Calculated properties

Task: estimate the r²SCAN+U+rVV10 shifted to the HSE06 gap result for MnCs3Cl6 (I4/mmm).
Answer: calculated energy difference ΔE (absorption onset minus band gap) 0.56 eV, photon energy at which the direct absorption coefficient reaches 10 μm⁻¹ 3.23 eV, α at 589 nm (direct transitions only) 0.00 per μm and ideal solar cell efficiency for a 0.5 μm thick absorber with direct absorption only 4.9 %

Q: What does r²SCAN+rVV10 shifted to the HSE06 gap give for PaY3Rb3Se8 (R-3m)?
A: The calculated energy difference ΔE (absorption onset minus band gap) is 0.22 eV, the photon energy at which the direct absorption coefficient reaches 10 μm⁻¹ is 4.36 eV, the α at 589 nm (direct transitions only) is 0.071 per μm and the ideal solar cell efficiency for a 0.5 μm thick absorber with direct absorption only is 9.6 %.

Q: What does r²SCAN shifted to the HSE06 gap give for KO2 (C2/c)?
A: The calculated energy difference ΔE (absorption onset minus band gap) is 0.04 eV, the photon energy at which the direct absorption coefficient reaches 10 μm⁻¹ is 2.86 eV, the α at 589 nm (direct transitions only) is 0.00 per μm and the ideal solar cell efficiency for a 0.5 μm thick absorber with direct absorption only is 3.9 %.

Q: What does r²SCAN+rVV10 shifted to the HSE06 gap give for NaTl2USe4 (P2/m)?
A: The calculated energy difference ΔE (absorption onset minus band gap) is 0.29 eV, the photon energy at which the direct absorption coefficient reaches 10 μm⁻¹ is 2.30 eV, the α at 589 nm (direct transitions only) is 4.8 per μm and the ideal solar cell efficiency for a 0.5 μm thick absorber with direct absorption only is 25.0 %.

Q: What does r²SCAN+rVV10 shifted to the HSE06 gap give for BeHgTe2 (Pmc2_1)?
A: The calculated energy difference ΔE (absorption onset minus band gap) is 0.36 eV, the photon energy at which the direct absorption coefficient reaches 10 μm⁻¹ is 2.54 eV, the α at 589 nm (direct transitions only) is 4.9 per μm and the ideal solar cell efficiency for a 0.5 μm thick absorber with direct absorption only is 22.9 %.

Task: estimate the r²SCAN shifted to the HSE06 gap result for Na3Cr3SiSe8 (R-3m).
Answer: calculated energy difference ΔE (absorption onset minus band gap) 0.26 eV, photon energy at which the direct absorption coefficient reaches 10 μm⁻¹ 2.28 eV, α at 589 nm (direct transitions only) 2.7 per μm and ideal solar cell efficiency for a 0.5 μm thick absorber with direct absorption only 23.5 %

Task: estimate the r²SCAN+rVV10 shifted to the HSE06 gap result for Fr2O2 (Immm).
Answer: calculated energy difference ΔE (absorption onset minus band gap) 0.84 eV, photon energy at which the direct absorption coefficient reaches 10 μm⁻¹ 4.49 eV, α at 589 nm (direct transitions only) 0.00 per μm and ideal solar cell efficiency for a 0.5 μm thick absorber with direct absorption only 4.2 %

Task: estimate the r²SCAN+U shifted to the HSE06 gap result for Fe3OF5 (P1).
Answer: calculated energy difference ΔE (absorption onset minus band gap) 0.36 eV, photon energy at which the direct absorption coefficient reaches 10 μm⁻¹ 3.78 eV, α at 589 nm (direct transitions only) 0.012 per μm and ideal solar cell efficiency for a 0.5 μm thick absorber with direct absorption only 11.7 %

Task: estimate the r²SCAN+rVV10 shifted to the HSE06 gap result for Ba2CaTe3 (P-3m1).
Answer: calculated energy difference ΔE (absorption onset minus band gap) 0.65 eV, photon energy at which the direct absorption coefficient reaches 10 μm⁻¹ 2.96 eV, α at 589 nm (direct transitions only) 0.00 per μm and ideal solar cell efficiency for a 0.5 μm thick absorber with direct absorption only 4.8 %

Task: estimate the r²SCAN shifted to the HSE06 gap result for TcLi4H6 (C2/c).
Answer: calculated energy difference ΔE (absorption onset minus band gap) 0.10 eV, photon energy at which the direct absorption coefficient reaches 10 μm⁻¹ 1.83 eV, α at 589 nm (direct transitions only) 30 per μm and ideal solar cell efficiency for a 0.5 μm thick absorber with direct absorption only 20.0 %

Task: estimate the r²SCAN shifted to the HSE06 gap result for TaPuCsO6 (Imma).
Answer: calculated energy difference ΔE (absorption onset minus band gap) 0.18 eV, photon energy at which the direct absorption coefficient reaches 10 μm⁻¹ 3.52 eV, α at 589 nm (direct transitions only) 0.00 per μm and ideal solar cell efficiency for a 0.5 μm thick absorber with direct absorption only 7.0 %

Task: estimate the r²SCAN+rVV10 shifted to the HSE06 gap result for CsAsSe3 (P2_1).
Answer: calculated energy difference ΔE (absorption onset minus band gap) 0.02 eV, photon energy at which the direct absorption coefficient reaches 10 μm⁻¹ 2.39 eV, α at 589 nm (direct transitions only) 1.3 per μm and ideal solar cell efficiency for a 0.5 μm thick absorber with direct absorption only 20.4 %

Q: What does r²SCAN shifted to the HSE06 gap give for PbRb2Te3O12 (R-3m)?
A: The calculated energy difference ΔE (absorption onset minus band gap) is 0.83 eV, the photon energy at which the direct absorption coefficient reaches 10 μm⁻¹ is 3.86 eV, the α at 589 nm (direct transitions only) is 0.00 per μm and the ideal solar cell efficiency for a 0.5 μm thick absorber with direct absorption only is 3.0 %.

Q: What does r²SCAN shifted to the HSE06 gap give for AuGaO2 (R-3m)?
A: The calculated energy difference ΔE (absorption onset minus band gap) is 2.19 eV, the photon energy at which the direct absorption coefficient reaches 10 μm⁻¹ is 3.27 eV, the α at 589 nm (direct transitions only) is 0.00 per μm and the ideal solar cell efficiency for a 0.5 μm thick absorber with direct absorption only is 0.6 %.

Q: What does r²SCAN shifted to the HSE06 gap give for IrTlNaF6 (P-31c)?
A: The calculated energy difference ΔE (absorption onset minus band gap) is 0.04 eV, the photon energy at which the direct absorption coefficient reaches 10 μm⁻¹ is 5.78 eV, the α at 589 nm (direct transitions only) is 5.4 per μm and the ideal solar cell efficiency for a 0.5 μm thick absorber with direct absorption only is 8.5 %.

Q: What does r²SCAN+U+rVV10 shifted to the HSE06 gap give for PdFeBr6 (C2/m)?
A: The calculated energy difference ΔE (absorption onset minus band gap) is 0.17 eV, the photon energy at which the direct absorption coefficient reaches 10 μm⁻¹ is 1.61 eV and the ideal solar cell efficiency for a 0.5 μm thick absorber with direct absorption only is 26.9 %.

Task: estimate the r²SCAN+rVV10 shifted to the HSE06 gap result for RbBaPaSe4 (I4mm).
Answer: calculated energy difference ΔE (absorption onset minus band gap) 0.66 eV, photon energy at which the direct absorption coefficient reaches 10 μm⁻¹ 2.50 eV, α at 589 nm (direct transitions only) 0.23 per μm and ideal solar cell efficiency for a 0.5 μm thick absorber with direct absorption only 12.3 %

Q: What does r²SCAN shifted to the HSE06 gap give for UZnNaN3 (P2_1/m)?
A: The calculated energy difference ΔE (absorption onset minus band gap) is 0.34 eV, the photon energy at which the direct absorption coefficient reaches 10 μm⁻¹ is 3.06 eV, the α at 589 nm (direct transitions only) is 0.00 per μm and the ideal solar cell efficiency for a 0.5 μm thick absorber with direct absorption only is 9.4 %.

Task: estimate the r²SCAN+rVV10 shifted to the HSE06 gap result for Ga4Hg11As4Br16 (C2/m).
Answer: calculated energy difference ΔE (absorption onset minus band gap) 0.27 eV, photon energy at which the direct absorption coefficient reaches 10 μm⁻¹ 2.70 eV, α at 589 nm (direct transitions only) 0.00 per μm and ideal solar cell efficiency for a 0.5 μm thick absorber with direct absorption only 14.7 %

Task: estimate the r²SCAN shifted to the HSE06 gap result for PuCe2S6 (Immm).
Answer: calculated energy difference ΔE (absorption onset minus band gap) 0.33 eV, photon energy at which the direct absorption coefficient reaches 10 μm⁻¹ 1.88 eV, α at 589 nm (direct transitions only) 35 per μm and ideal solar cell efficiency for a 0.5 μm thick absorber with direct absorption only 23.2 %

Q: What does r²SCAN+rVV10 shifted to the HSE06 gap give for ErPm3Tl4S8 (R-3m) (remark: 4f levels left out)?
A: The calculated energy difference ΔE (absorption onset minus band gap) is 0.94 eV, the photon energy at which the direct absorption coefficient reaches 10 μm⁻¹ is 3.76 eV, the α at 589 nm (direct transitions only) is 0.00 per μm and the ideal solar cell efficiency for a 0.5 μm thick absorber with direct absorption only is 3.4 %.

Task: estimate the r²SCAN shifted to the HSE06 gap result for InAg4F7 (P-1).
Answer: calculated energy difference ΔE (absorption onset minus band gap) 0.38 eV, photon energy at which the direct absorption coefficient reaches 10 μm⁻¹ 4.30 eV, α at 589 nm (direct transitions only) 0.17 per μm and ideal solar cell efficiency for a 0.5 μm thick absorber with direct absorption only 13.8 %

Task: estimate the r²SCAN shifted to the HSE06 gap result for PtLa2O2 (I4/mmm).
Answer: calculated energy difference ΔE (absorption onset minus band gap) 0.04 eV, photon energy at which the direct absorption coefficient reaches 10 μm⁻¹ 1.57 eV, α at 589 nm (direct transitions only) 36 per μm and ideal solar cell efficiency for a 0.5 μm thick absorber with direct absorption only 31.5 %

Q: What does r²SCAN shifted to the HSE06 gap give for Ce2SbON (I-4m2)?
A: The calculated energy difference ΔE (absorption onset minus band gap) is 0.04 eV, the photon energy at which the direct absorption coefficient reaches 10 μm⁻¹ is 0.50 eV, the α at 589 nm (direct transitions only) is 61 per μm and the ideal solar cell efficiency for a 0.5 μm thick absorber with direct absorption only is 4.9 %.